DFT results

At the ωB97X-D3(BJ) level, the gas-phase reaction MoCp2 + Si(OH)(NH2)3 → MoH(OSi(NH2)3)Cp2 (second reactant: a molecular model of a silanol on nitride; surface modeled: silicon nitride) shows a Hirshfeld stockholder charge of the first reactant's molybdenum atom of 0.36 e, a reacting H-O bond distance in reactant 2 of 0.96 angstrom and a H-O Mayer BO (reacting bond, reactant 2) of 0.94.

According to ωB97X-D3(BJ), the addition MoO₂Cl₂(g) + HBr(g) → MoO(OH)BrCl₂(g) has a Hirshfeld stockholder charge of the first reactant's molybdenum atom of 0.89 e, a reacting H-Br bond distance in reactant 2 of 1.42 angstrom and a H-Br Mayer BO (reacting bond, reactant 2) of 0.99.